DFT results

Task: estimate the rVV10 result for Ga5Al3N7As in P3m1.
Answer: calculated bandgap energy 0.00 eV

Task: estimate the r²SCAN+D3(BJ) result for triclinic Nb2MoWS6Se2 in No. 1.
Answer: unit-cell edge length a 6.409 Å, lattice constant b 6.581 Å, lattice parameter c 6.585 Å, volumetric mass density 5.893 g/cm3, average distance from each atom to its closest neighbor 2.436 Å and shortest bond length from Nb to its first coordination sphere 2.442 Å

Q: What does DFT (PBEsol) give for tetragonal TiCo8 in No. 139?
A: The density of electronic states g(E) within roughly 0.2 eV on either side of the Fermi level is 1.134 states/eV per atom, the spin polarisation in the vicinity of the Fermi level is -61.14 % and the largest on-site spin moment is 1.376 μB.

Task: estimate the r²SCAN+D3(BJ) result for triclinic C10H6I6N2O2 in No. 2 (remark: doubtful: it includes the strain energy of another functional's geometry).
Answer: enthalpy of formation -0.11 eV/atom

Task: estimate the DFT (r2SCAN) result for cubic Zr3Cu in No. 221.
Answer: density of electronic states g(E) within roughly 0.2 eV on either side of the Fermi level 1.240 states/eV per atom and mean magnitude of the group velocity on the Fermi surface 2.770 10⁵ m/s

Q: What does DFT (PBEsol) give for cubic Mn4FeRu3Ni4Al4 in No. 215?
A: The total magnetic moment per atom is 0.99 μB/atom.

Q: What does DFT (PBEsol) give for orthorhombic SrCl2 (strontium chloride) in No. 58?
A: The calculated bandgap energy is 5.26 eV.
As measured, SrCl2 (Fm-3m) has a band gap of 7.5 eV.

Task: estimate the DFT (r2SCAN) result for orthorhombic Ti2W3O12 in No. 60.
Answer: total magnetic moment per atom 0.12 μB/atom

Task: estimate the DFT (PBEsol) result for orthorhombic Zn6SSe2Te3 in No. 25.
Answer: isotropic aggregate VS 2.210 km s⁻¹ and Debye temperature from elastic constants 253.2 K

Task: estimate the DFT (r2SCAN) result for orthorhombic Co6HfTaTiSi6 in No. 42 (at 15 GPa).
Answer: density of electronic states g(E) within roughly 0.4 eV on either side of the Fermi level 0.428 states/eV per atom

Task: estimate the DFT (PBEsol) result for Mg4GaPb in Fd-3m.
Answer: density of electronic states g(E) within roughly 0.4 eV on either side of the Fermi level 0.357 states/eV per atom and relative energy E_rel (reference: P4/mmm ordering) -0.981 meV atom⁻¹

Q: What does DFT (r2SCAN) give for Na3PTe4 in Pmn21?
A: The volume is 33.3 A^3/atom.